{"formula": "Pd cluster of 5 atoms on the Si(111) surface, each top Si site bearing a single CH3", "case": "lowest form found, unreacted with the surface", "xc": "r²SCAN+rVV10", "remark": "this method missed its lab check; may include a change of the surface itself; rests on an intact structure that is metastable against reacting with the surface; this method wrongly makes the bulk metal magnetic", "formation energy per atom with respect to bulk metal [eV]": 1.99}
{"formula": "Ir on Pt's site beside a vacancy of S in free-standing monolayer 1T-PtS2", "xc": "r²SCAN+rVV10", "remark": "such values missed their lab check", "transition level ε(1-/2-) measured from the VBM [eV]": 2.84, "transition level ε(1-/2-) measured down from the CBM [eV]": -0.77, "defect level ε(-1/-2) with respect to the vacuum level [eV]": -3.84}
{"formula": "amorphous In-Ga oxide (In:Ga = 1:1)", "case": "O atom (bonded to 1 In and 2 Ga at 1.86 to 2.18 Å), defect-free, quenched sample 4", "xc": "HSE06 on r²SCAN geometries", "remark": "such values missed their lab check; a learned potential made the glass", "electric quadrupole coupling constant C_Q of the O-17 nucleus [MHz]": 6.89}
{"formula": "isolated neutral Ba–Re atom pair", "case": "lowest electronic state found, classical scattering by the repulsive part of the potential, by centre-of-mass energy", "xc": "scalar-relativistic LDA", "remark": "not checked against measurements", "momentum-transfer cross section at 100 eV [Å²]": 5.58, "momentum-transfer cross section at 300 eV [Å²]": 3.73, "momentum-transfer cross section at 1000 eV [Å²]": 2.18, "momentum-transfer cross section at 3000 eV [Å²]": 1.23}
{"formula": "the aqueous half-reaction [Ti(OH)3(H2O)3]⁺ + e⁻ ⇌ [Ti(OH)3(H2O)3]", "xc": "ωB97M-V/C-PCM//B3LYP-D4 with no outer waters and a literature proton hydration energy", "remark": "the same calculation in ωB97M-V/SMD missed its lab check", "standard electrode potential vs SHE [V]": -0.46}
{"formula": "4H-silicon carbide", "sg": "P63mc", "case": "complex of B incorporated on the C sublattice and interstitial F, 4H polytype, charge +1, spin 1/2, on the quasi-cubic site of C, about Cs symmetry, nucleus: C with 4 Si at 1.89 to 1.90 Å, 3.05 Å from the atom with the most spin, mean of 2 alike", "xc": "DD-PBE0 on HSE06 geometries", "¹³C isotropic hyperfine parameter a_iso [MHz]": 11.3, "¹³C anisotropic hyperfine parameter b (A∥ = a + 2b) [MHz]": 5.33, "net spin within the atom's Voronoi cell [electrons]": 0.049}
{"formula": "ruthenium", "sg": "P63/mmc", "case": "triangular cluster of 15 Ru adatoms on the (0001) surface, unreconstructed, one layer high on the crystal's own sites, 6×6 cell, bounded by B steps (triangular microfacets)", "xc": "PBEsol", "work function Φ [eV]": 4.61}
{"formula": "Al(CH3CH(CH2)CH3)Br2 adsorbed on Al-terminated γ-TiAl(110)", "xc": "rev-vdW-DF2", "nearest-neighbour Al_ads–Ti_surf distance [Å]": 2.80, "shortest Al_ads–Al_surf distance [Å]": 2.92, "nearest-neighbour Br_ads–Al_surf distance [Å]": 2.48, "longest Al-Br bond length in the adsorbate [Å]": 2.66, "aluminum–carbon bond length in the adsorbate [Å]": 2.00, "intramolecular C–C bond length of the adsorbed species [Å]": 1.53}
{"formula": "gas-phase dissociative electron attachment e⁻ + dmbd → CH3C(CH2)C(CH)CH3⁻ + H", "case": "parent molecule: 2,3-dimethyl-1,3-butadiene", "xc": "CCSD(T)//ωB97X-D3(BJ)", "remark": "not checked against measurements", "0 K thermochemical threshold energy [eV]": 3.69}
{"formula": "non-crystalline Ga-Zn oxide of metal composition Ga:Zn = 1:5", "case": "O atom (bonded to 1 Ga and 3 Zn; 3.77 Å from the defect) at interstitial H (charge -1; as a hydroxyl; nearest metals Ga at 2.4 Å, Zn at 2.5 Å, Zn at 2.5 Å, Zn at 2.6 Å and Zn at 3.0 Å)", "xc": "HSE06 on r²SCAN geometries", "remark": "such values missed their lab check; a learned potential made the glass; it may ionize in a larger cell; metals trap two of the electrons, and in HSE06 such forms are almost never as stable as charge +1; includes a lasting rearrangement of the glass", "electric quadrupole coupling constant C_Q of the O-17 nucleus [MHz]": 1.83}
{"formula": "gaseous SiPhF2", "case": "name: difluoro(phenyl)silicon", "xc": "binary-encounter-Bethe (BEB) theory on Hartree-Fock orbitals with an ωB97M-V threshold", "remark": "not checked against measurements", "Maxwellian electron-impact ionization rate coefficient at T_e = 2 eV [m³/s]": 4.6e-16, "Maxwellian electron-impact ionization rate coefficient at T_e = 3 eV [m³/s]": 3.2e-15, "Maxwellian electron-impact ionization rate coefficient at T_e = 5 eV [m³/s]": 1.9e-14, "Maxwellian electron-impact ionization rate coefficient at T_e = 10 eV [m³/s]": 1e-13}
{"formula": "the gas-phase dissociative electron attachment e⁻ + InMe2(Me-amd) → InMe2 + Me-amd⁻", "case": "Me-amd: N,N'-dimethylacetamidinato", "xc": "r²SCAN-D4//ωB97X-D3(BJ)", "remark": "not checked against measurements", "0 K thermochemical threshold energy [eV]": 1.83}